Computed values

PBEsol run on (1 0 0) Ti₃Pd₇ surface (space group C2/m), 20.6 Å film finished: surface energy = 2.1 J/m^2
r²SCAN run on La₃BiSe₂ (space group P3̄m1), Te replacing Se, 1 in 8 finished: energy of substitution = 0.9 eV